Simulation summary

r²SCAN gives Y<sub>4</sub>InSnN<sub>2</sub> [P-6m2, no. 187] a reflectance (450 nm) of 45 %, a reflectance (550 nm) of 51 %, a reflectance (633 nm) of 52 % and a reflectance (650 nm) of 53 %.